{"formula": "OH on the hfac-covered Ir(211) surface (1.6 hfac nm⁻²)", "case": "1.82 nm² cell, hfac: hexafluoroacetylacetonate", "xc": "RPBE//rev-vdW-DF2", "remark": "the same calculation in rev-vdW-DF2 missed its lab check on clean surfaces; the clean surface's cell may differ in width", "change in adsorption energy from the clean surface (positive if weaker) [eV]": 0.06}
{"formula": "Al2O3 on cation-terminated In0.5Ga0.5As(001)", "case": "O atom (bonded to 3 Al at 1.72 to 1.88 Å; 3.5 Å from the defect's centre; 2.8 Å into the amorphous Al2O3 from the interface) at a Ga dangling bond (backed by two As and one O) with added F (charge 0; at the interface) in a stack", "xc": "DFT-HSE06", "remark": "one small model of the interface; the alloy is an ordered stand-in", "intrinsic-atomic-orbital (IAO) charge of O (ground state) [e]": -0.93}
{"formula": "a single Hf adatom on W(110)", "xc": "transition-state theory on RPBE with r2SCAN+rVV10's prefactor", "remark": "the same calculation in r2SCAN+rVV10 missed its lab check on barriers", "rate per path of hopping in the easiest direction (25 °C) [s⁻¹]": 5800, "rate per path of hopping in the easiest direction (100 °C) [s⁻¹]": 280000, "rate per path of hopping in the easiest direction (250 °C) [s⁻¹]": 2.3e+07, "rate per path of hopping in the easiest direction (400 °C) [s⁻¹]": 2.6e+08}
{"formula": "gas-phase protolysis TaH3Cp2 + N2H4 → TaH2(NH2NH)Cp2 + H2", "xc": "ωB97X-D3(BJ)", "activation entropy at 298 K and 1 bar (from separated reactants, singlet path) [J/(mol K)]": -167.1, "zero-point contribution to the activation enthalpy (from separated reactants, singlet path) [kJ/mol]": 0.5}